Simulation summary

[r2SCAN+rVV10//rev-vdW-DF2] CH3 adsorbed on Al/Ni-terminated NiAl(110) precovered with 5.3 Al(CH3) per nm², 0.94 nm² cell (remark: the same calculation in rev-vdW-DF2 missed its lab check on clean surfaces): surface binding energy of the adsorbate, E_b (negative if bound) = -1.32 eV, ΔΔE_ads vs. clean surface (positive = weaker binding) = 0.37 eV
[rev-vdW-DF2] SiHCl3 adsorbed on Si-terminated ZrSi2(021) (axes c < a < b) (remark: this method missed its lab check): surface binding energy of the adsorbate, E_b (negative if bound) = -0.39 eV, formation energy relative to HCl(g), SiH4(g) and H2(g) = -2.80 eV
[HSE06-D3//r2SCAN+rVV10] AlMe2(OiPr) adsorbed on Si(100)-(2×1), with one NH2 and one H on each dimer, and every NH2 on the same side of the row, coverage 0.85 per nm², intact (remark: not checked against measurements; counts from the monomer, though the vapour can be largely dimers): adsorption energy, negative when adsorption is favourable = -1.64 eV
[rev-vdW-DF2] Al(CH3)3 on Al/Sc-terminated Al3Sc(111) with 7.7 preadsorbed Br atoms/nm², A = 1.16 nm² (remark: this method missed its lab check on clean surfaces): surface binding energy of the adsorbate, E_b (negative if bound) = -0.46 eV